{"formula": "bare monoclinic HfO2(001)", "case": "surface Hf atom (bonded to 4 O, and to 2 O of the adsorbate; 0.8 Å below the adsorbate-free surface's top heavy atom) beside intact adsorbed CoCp(CO)2, coverage 0.95 per nm²", "xc": "r2SCAN on r2SCAN+rVV10 geometries", "remark": "the surface is metastable, as it has a lower form; a bond of the surface opens", "net Bader charge of the hafnium atom in the ground state [e]": 2.60}